Computed values

We ran DFT (r2SCAN) on tetragonal Pd4Ag4Au (space group I4/mmm, no. 139) and found that its enthalpy of formation is -0.1 eV/atom. We ran DFT (r2SCAN) on monoclinic LiVTe3O12 (space group P2, no. 3) and found that its enthalpy of formation is -1.4 eV/atom. When PHSF2 (space group P21/c) is calculated with r2SCAN+rVV10, the enthalpy of formation is -1.5 eV/atom. When orthorhombic Cr2RhTe4 (space group Fdd2, no. 43) is calculated with DFT (r2SCAN), the enthalpy of formation is -0.4 eV/atom.